compound  symmetry  case  functional  remark  result
amorphous Ta2O5 with 4.7 OH per nm²  -  reaction O-H* + HfCp2Me2 → O-Hf(C5H5)2Me* + CH4 (HfCp2Me2 = bis(cyclopentadienyl)dimethylhafnium), 1.27 nm² cell  r2SCAN+rVV10  this method missed its lab check on barriers; one patch of a glass that a learned potential made; the saddle covers only part of the step; the slab has a lower form  activation barrier (from the adsorbed state) 0.43 eV; transition-state energy (relative to the separated reactants) -0.95 eV
a-Si3N4 surface bearing 4.3 NH2 groups and 4.3 NH groups per nm²  -  MoO2Cl2 adsorbed on a full inhibitor layer of benzenethiol (bound by PhSH + NH2* → C6H5S* + NH3; 3.4 per nm²), less one molecule per cell,, slab cell with a surface area of 1.16 nm²  transition-state theory on ωB97M-V//r2SCAN+rVV10  not checked against measurements; one patch of a glass that a learned potential made; the slab has a lower form; with estimated vibrations  Arrhenius activation energy of molecular desorption (400 °C) 1.04 eV; log10 of the rate constant of molecular desorption in s⁻¹ (250 °C) 7.2; log10 of the rate constant of molecular desorption in s⁻¹ (400 °C) 9.5; log10 of the rate constant of molecular desorption in s⁻¹ (550 °C) 10.9
substitutional O at the N site in an amorphous HfO2 stack between TiN(001) electrodes with 5.2 extra O/nm²  -  in the electrode, 4.3 Å from interface 1, coordinated by 6 Ti, 8.6×10¹³ cm⁻²  LAK  one site in one model; only its sign was checked against measurements  shift of the electron barrier (positive if the effective work function rises) -0.02 eV
C54 TiSi2(001) / 4 atomic planes of hcp Ti(0001) / C54 TiSi2(001) junction  -  bottom to top, 7:19:7 surface-cell matching, strain up to 1.2%, close-packed rows rotated by 11° then 11° from one crystal to the next, a < b < c  LDA + Landauer transport  the same calculation in r2SCAN missed its lab check on sharp joins of pure metals; an idealized interface; its magnetic state is unsure; a lower structure may exist  specific resistance of one spin channel alone (spin up) 7.26 fΩ m²; specific resistance of one spin channel alone (spin down) 7.26 fΩ m²
c-indium oxide  -  Na at the In position, charge 0, on the In site with 6 O at 2.13 to 2.23 Å, atom: In with 5 O at 2.08 to 2.21 Å, 3.4 Å from the defect  PBEsol ΔSCF on r2SCAN geometries  such values missed their lab check, which had only other elements  core-level In 3d binding-energy shift (relative to the same site in the perfect crystal) 0.14 eV; core-level In 3d binding-energy shift (relative to the mean over In's sites in the perfect crystal) 0.15 eV
gaseous IrHF5  -  -  ωB97X-D3(BJ)  -  dipole moment 2.10 D
InGaZnO4 (amorphous, quench rate = 270 K/ps)  -  O atom (bonded to 1 In, 1 Ga and 1 Zn at 1.81 to 2.12 Å), sample 2, generated by quenching, no defect introduced  r2SCAN with semicore states  such values missed their lab check; a learned potential made the glass  quadrupole coupling C_Q of ¹⁷O 5.31 MHz
the gas-phase reaction NbCl4(OSiMe3) → NbCl4 + OSiMe3  -  -  a collision-limit estimate on CCSD(T)//PBE0-D3(BJ)  not checked against measurements  log10 of an upper bound on the high-pressure rate constant in s⁻¹ (200 °C) -24.9; log10 of an upper bound on the high-pressure rate constant in s⁻¹ (300 °C) -17.1; log10 of an upper bound on the high-pressure rate constant in s⁻¹ (400 °C) -11.7
AuNi3Si6  R-3m, rhombohedral  after r2SCAN structural relaxation  r2SCAN+SOC + Boltzmann transport with a constant relaxation time  the same calculation in r2SCAN missed its lab check on Hall coefficients for a constant mean free path; so anisotropic that a polycrystal's value can lie far from the mean  ordinary weak-field Hall coefficient at 295 K (negative if electron-like) (field along a) 4.28 ×10⁻¹⁰ m³/C; ordinary weak-field Hall coefficient at 295 K (negative if electron-like) (field along c) 2.66 ×10⁻¹⁰ m³/C; ordinary weak-field Hall coefficient at 295 K (negative if electron-like) (averaged over directions) 3.74 ×10⁻¹⁰ m³/C
silanol-terminated SiO2 (α-cristobalite, (101) face) with 4.9 single ≡Si–OH sites per nm²  -  Hf atom (in C2H7HfO2S; bonded to 2 O and S, and to 2 O of the surface) of the adsorbed product of the step O-Hf(OMe)3* + H2S → O-Hf(OMe)2(SH)* + MeOH (earlier: Hf(OMe)4 monomer binds at O-H and loses OMe as MeOH), adsorption density 0.61 nm⁻²  r2SCAN ΔSCF on r2SCAN+rVV10 geometries  its lab check passed, but had no case like this; its calibration, in a metal, may not carry over; the product may have lower forms; less sure for a transition metal in a compound  core-level Hf 4f7/2 binding energy (from the vacuum level of the adsorbate-free surface, calibrated to one measured line) 22.20 eV
gas-phase ion-pair dissociation e⁻ + AsOF3 → AsF3⁺ + O⁻ + e⁻  -  -  PBE0-D3(BJ)//ωB97X-D3(BJ)  not checked against measurements  thermochemical threshold energy at 0 K 13.51 eV
isolated F⁰–Tc⁰ atom pair  -  lowest-energy state found, with respect to the isolated atoms  scalar-relativistic CCSD(T)  not checked against measurements  interaction energy (1.3 Å apart) 7.300 eV; interaction energy (1.4 Å apart) 2.539 eV; interaction energy (1.5 Å apart) -0.731 eV
chlorine-passivated silicon (001) 2×1 surface having SB steps with rebonded edge atoms  -  reaction H2(g) + Cl* → H* + HCl(g) (exchange with a surface group; the two bonds swap partners) at a surface Si atom that is rebonded to a step, lateral cell area of 4.73 nm²  ωB97M-V//r2SCAN+rVV10 with a CCSD(T) cluster correction  not checked against measurements  activation barrier (from the adsorbed state) 2.19 eV; transition-state energy (relative to the separated reactants) 2.06 eV; reverse barrier (from the adsorbed products) 1.35 eV
NO/RhAl(110), Al/Rh-terminated surface  -  lateral cell area: 1.01 nm²  RPBE//rev-vdW-DF2  not checked against measurements; at best metastable in rev-vdW-DF2; lies above a mixture of thinner and denser layers in rev-vdW-DF2  mean adsorption energy per adsorbate (negative if bound) (12.9 per nm²) -0.60 eV
TiC (titanium carbide)  Fm-3m, cubic  random distribution of titanium vacancies, 12.0 defects per 100 lattice sites, i.e. 24% of the Ti sublattice  r2SCAN on PBEsol geometries  many defects may have changed form on relaxing; some light atoms bonded to each other; not fully relaxed  rough share of the projected density of states at the Fermi level (on Ti) 61 %; rough share of the projected density of states at the Fermi level (on C) 39 %
additional lithium atom in the amorphous Si2N2O matrix  -  energetically preferred site of each cell, arithmetic mean over cells  DD-PBE0 on r2SCAN geometries  not checked against measurements; a learned potential made the glass; the guest binds to a flaw of the glass in some cells; charge or spin leaves the guest in some cells  transition level above valence band (+1/0) 3.84 eV
clean alpha-Al2O3 (0001)  -  ordered monolayer of the phosphonic acid C11H25O3P (R-PO(OH)2 → RPO3H* + H*, R = undecyl, H* on a surface anion), molecular coverage 2.56 nm⁻², 1 per periodic cell  rev-vdW-DF2  protons moved, so the layer isn't quite the equation's product; includes a rearrangement of the surface  number of gauche bonds in the tails 0 per cell; mean number of bonds to the surface 3 per molecule; mean bond length from the molecule's O to the surface's Al 1.82 Å
Ir (iridium)  Fm-3m, cubic  relaxed (111)[11-2] shear, constant hydrostatic P = 4 GPa, stress and strain measured from the pressurized state  DFT-r2SCAN  past the first instability in r2SCAN  true shear stress (at 12.2% shear strain) 20.1 GPa; true shear stress (at 14% shear strain) 20.8 GPa; true shear stress (at 15.1% shear strain) 20.8 GPa; true shear stress (at 17.5% shear strain) 20.3 GPa
free-standing (110) film of 10 cation layers cut from zinc blende (F-43m) GaN  -  indexed with a = 4.5 Å, b = 4.5 Å, c = 4.5 Å, no adsorbates  r2SCAN+rVV10  the same calculation in HSE06 missed its lab check; the k-mesh can miss a band edge  ionisation energy (from the bulk band edge, mean of both faces) 6.13 eV
second intermediate in the aqueous cleavage of the Si-N bond of Si(NH2)2(OH)-NHSiH3 (a cluster model of silicon nitride) by acid hydrolysis with H3O⁺  -  3 further explicit waters, etchant at 1 mol/L, associative path; at this point: adduct  B3LYP-D4/C-PCM  -  Si-N distance (bond to the leaving group) 1.746 Å
hydroxylated m-ZrO2(001) (7.5 bridging OH nm⁻²)  -  etch step *Zr + *OH + HF(g) → *Zr-F + H2O(g) (HF turning OH into H2O), A = 1.07 nm² per surface cell  ωB97M-V//r2SCAN+rVV10  not checked against measurements; a better way to the gas may need less  desorption energy of the gaseous product 0.52 eV
H2O on clean IrO2(110)  -  intact molecule, surface coverage 0.83 nm^-2  r2SCAN+rVV10  the thin slab distorts  deformation energy of the surface 0.12 eV; deformation energy of the adsorbate 0.18 eV; interaction energy of the deformed adsorbate and surface -2.23 eV; nonlocal dispersion term of the adsorption energy -0.17 eV; zero-point energy change on adsorption 0.09 eV; highest harmonic wavenumber of the adsorbate 3777 cm-1
orthorhombic Hf0.5Zr0.5O2 film between (001)-oriented tungsten electrodes, with 6.0 extra oxygen atoms per square nanometer  -  Zr atom (bonded to 6 O at 2.02 to 2.16 Å; 3.4 Å from the defect's centre; 3.0 Å into the orthorhombic Hf0.5Zr0.5O2 from the electrode's outer plane that the polarization points towards) at Cl on O's site (1.5 Å into the orthorhombic Hf0.5Zr0.5O2 from the electrode's outer plane that the polarization points towards) in a stack  PBEsol ΔSCF on r2SCAN geometries  atoms' shifts narrowly missed their lab check; one small model of the interface; the stack has a lower, rebuilt form; includes a wider rearrangement of the stack; a final state screened by an electron from the metal, up to 1 eV under the poorly screened one; the oxide's binding energies are probably too high  difference of the Zr 3d binding energy from that of gaseous ZrF4 (the solid's counted from the Fermi level, and the gas's from the vacuum level) -9.51 eV
F on Se's site in free-standing monolayer 2H-MoSe2  -  -  DFT-HSE06  the spin is unsure; may be a broken-symmetry spin state; such sites, shapes and spins missed their lab check  net spin moment (charge -1) 2 μB
InMe3 adsorbed on chlorinated rutile TiO2(110), with 2.6 terminal Cl and 2.6 bridging Cl per nm²  -  coverage 0.87 per nm², reacted: split into InCH3 (on Cl and O) and C2H6 (unbound), 2 In-C bonds opened and 1 C-C bond formed  rev-vdW-DF2//r2SCAN+rVV10  not checked against measurements; depends on the slab's thickness; other products may be lower  reactive adsorption energy from the gas (negative if exothermic) -2.90 eV
polar Pca2₁ phase of ZrO2 with 6.25 cat.% Gd and compensating vacancies on 1.56% of O sites  -  (111) thin film, in-plane biaxial strain 0%, one Zr30Gd2O63 quasirandom supercell, homogeneous ferroelectric switching with the path passing through the tetragonal polymorph  r2SCAN+rVV10  this method missed its lab check; real films switch at far lower fields  intrinsic coercive field from the path's steepest slope (forward) 7.1 MV/cm; intrinsic coercive field from the path's steepest slope (backward) 4.7 MV/cm
aqueous conversion of [As(C3H3O4)(OH)2] (trigonal pyramidal, singlet, ligand bound by 1 carboxyl O, protonated at carboxyl O) to [As(C3H2O4)(OH)] (trigonal pyramidal, singlet, ligand bound by 2 carboxyl O)  -  balanced by liquid water; ligand, in any protonation state: malonate  r2SCAN-D4/SMD//B3LYP-D4 with no outer waters  not checked against measurements  standard Gibbs energy change at 25 °C 16.2 kJ/mol
gas-phase electron-impact dissociative ionization GaH3(NH3) + e⁻ → H⁺ + GaH2(NH3) + 2e⁻  -  -  ωB97M-V//ωB97X-D3(BJ)  not checked against measurements  thermochemical threshold energy at 0 K 17.00 eV
conversion of adsorbed NH3 and adsorbed chlorine into adsorbed NH2 and adsorbed HCl on Al/Ir-terminated IrAl(110)  -  -  rev-vdW-DF2  -  N-H distance in the transition state (breaking bond) 1.81 Å; H-Cl distance in the transition state (forming bond) 1.36 Å; magnitude of the transition state's imaginary frequency (rigid slab) 88 cm-1; net Bader charge on the adsorbate in the transition state -0.54 e; zero-point correction to the forward barrier -0.14 eV
reaction Pt(MeCp)(CH3)3* + O* → Pt(MeCp)(CH2)(CH3)2* + OH* on Pt(111)  -  -  RPBE//rev-vdW-DF2  -  activation barrier from the separately adsorbed reactants 1.09 eV
zinc blende gallium antimonide  F-43m, cubic  Co at the Ga position  DFT-HSE06  an unsure finite-size correction; spin-orbit coupling matters here, and is left out; may be too deep; less sure for a partly filled d or f shell; this method missed its lab check  transition level above valence band (0/-1) 0.06 eV; transition level below conduction band (0/-1) 0.82 eV
2H-MoS2 (P63/mmc) with P on 1% of the S sites (3.7×10²⁰ cm⁻³)  -  bulk layered crystal, periodic array of neutral dopants, at the undoped r2SCAN+rVV10 lattice, no spin-orbit coupling  TASK on r2SCAN+rVV10 geometries  not checked against measurements  shift of the valence band edge on doping (aligned at the host's cores) 0.055 eV; spectral weight kept by the valence band edge 96 %; share of the valence band edge on P 2.1 %; shift of the conduction band edge on doping (aligned at the host's cores) 0.011 eV; spectral weight kept by the conduction band edge 98 %; share of the conduction band edge on P 0.1 %